DFT results

Mg2SiO4 (P-3m1), at 7.5 GPa
functional: r2SCAN
enthalpy relative to the Pnma phase: 69.25 meV per atom